[PBE+rVV10L] FeAl [Pm-3m], (110) surface, 6.1 Å film: density of states within about 0.2 eV of the Fermi level = 1.274 states/eV per atom, spin polarisation near the Fermi level = -70.07 %, largest spin moment on one atom = 1.977 μB